First-principles data

amorphous InGaZnO₄ cooled from the melt at 3 K/ps, O atom (bonded to 2 Ga and 1 Zn; to 3 Ga and 1 Zn without the defect; 3.02 Å from the defect) at an O vacancy holding one H (charge +1; as H on metal; the missing O was bonded to 1 Ga and 3 Zn; nearest metals Ga at 1.8 Å, Zn at 1.9 Å, Zn at 2.9 Å, Zn at 3.1 Å and Ga at 3.3 Å) by HSE06 on r2SCAN geometries (remark: such values missed their lab check; a learned potential made the glass; includes a lasting rearrangement of the glass; the sign means little, as η is near 1) => quadrupole coupling C_Q of ¹⁷O 3.83 MHz